AlCsO$_{2}$ (Fd-3m) by DFT (PBE) -> calculated minimum direct energy gap 4.300 eV
TaMo$_{3}$S$_{8}$ (P-6m2) by optB88-vdW -> electronic density of states near the Fermi level (within about 0.4 eV) 0.179 states/eV per atom